First-principles data

With optB86b-vdW on r2SCAN geometries, we obtain for Co at the W position (Co(W)) in W2C (P-31m) (remark: not checked against measurements) a solution energy (against bulk Co and bulk W) of 0.71 eV. With DD-PBE0 on r2SCAN geometries, we obtain for the La interstitial defect in hydrogenated a-C with 36 at.% H (charge state q = +1, electron chemical potential at midgap, average over the cells' most stable sites) (remark: not checked against measurements; the glass is a bond-switching model; the glass settled further in some cells) a solution energy (against a free La atom) of -3.10 eV. With optB86b-vdW on r2SCAN geometries, we obtain for a Co interstitial defect (Co(i)) in ZrB2 (P6/mmm) (remark: not checked against measurements; may not be converged with the cell's size; it pushes an atom of B off its site) a solution energy (against bulk Co) of 6.07 eV. With r2SCAN+rVV10, we obtain for one Xe atom in amorphous phosphosilicate with a 1:8 phosphorus-to-silicon atom ratio (represented by Si32P4O74) (deepest energy well in a single cell, centered 2.72 Å from the closest atom of the undisturbed matrix, with a closest contact of 2.98 Å between Xe and O) (remark: not checked against measurements; the glass is a bond-switching model) a solution energy (from the free gas, negative if bound) of 0.29 eV and a zero-point correction to the solution energy of 0.01 eV. Calculations on Rh_i in amorphous Ru50Zr50 (largest-void insertion with ionic relaxation, mean of the per-site values) with RPBE on r2SCAN geometries (remark: not checked against measurements; a learned potential made the glass) yield a solution energy (against bulk Rh) of -0.72 eV and a solution energy at the easiest hop's saddle (against bulk Rh) of 0.27 eV. Calculations on Cu at the vanadium position (Cu(V)) in VN (P-6m2) (chemical-potential range limited by precipitation of the pure elements or by vacancies forming spontaneously, without other compounds as competing phases) with optB86b-vdW on r2SCAN geometries (remark: not checked against measurements) yield a solution energy (V-rich, Cu from bulk Cu) of 4.70 eV and a solution energy (N-rich, Cu from bulk Cu) of 1.97 eV. With rev-vdW-DF2 on r2SCAN+rVV10 geometries, we obtain for one NO molecule in organosilicate glass (SiCOH) with two methyl groups to three Si (modelled as Si27C18O45H54) (at one cell's lowest site, centred 2.84 Å from the nearest atom of the undisturbed glass, closest contact N to H 2.65 Å) (remark: not checked against measurements; the glass is a bond-switching model; the search can miss sites where the gas takes an electron or reacts) a solution energy (from the free gas, negative if bound) of -0.30 eV. Calculations on one Kr atom in amorphous SiO2 of low density (at one cell's lowest site, centred 3.42 Å from the nearest atom of the undisturbed glass, closest contact Kr to O 3.44 Å) with r2SCAN on r2SCAN+rVV10 geometries (remark: not checked against measurements; the glass is a bond-switching model) yield a solution energy (from the free gas, negative if bound) of -0.07 eV. Calculations on a Mo interstitial defect (Mo(i)) in WN (Pm-3m) with optB86b-vdW on r2SCAN geometries (remark: not checked against measurements) yield a solution energy (against bulk Mo) of 0.15 eV. Calculations on an extra Ru atom in amorphous In2O3 (charge 0, mean over cells' lowest sites) with r2SCAN (remark: not checked against measurements; a learned potential made the glass; charge or spin leaves the guest in some cells) yield a solution energy (against bulk Ru) of 0.82 eV and a solution energy (against a free Ru atom) of -5.46 eV. With r2SCAN, we obtain for an interstitial Li atom in a-SiO2 with an OH:Si ratio of 1:6 (charge state q = +1, electron chemical potential at midgap, average over the cells' most stable sites) (remark: not checked against measurements; the glass is a bond-switching model) a solution energy (against bulk Li) of -2.18 eV and a solution energy (against a free Li atom) of -3.76 eV. Calculations on P trapped at a vacancy of Ir in IrAl (Pm-3m) (P neighbouring 8 Al and 6 Ir, vacancy creation included, P from PH3 precursor giving off H2, Ir removed to its elemental phase) with PBEsol on rescaled r2SCAN geometries (remark: not checked against measurements; the real crystal is probably full of vacancies, unlike this ideal one) yield a solution energy (without zero-point energy) of 2.96 eV and a solution energy (with zero-point energy from r2SCAN) of 2.76 eV.